Computed values

Formula, Space group, Method, Surface energy [J/m²]
(1 0 -1) antimony(III) telluride surface, C2/m, r2SCAN+rVV10, 0.22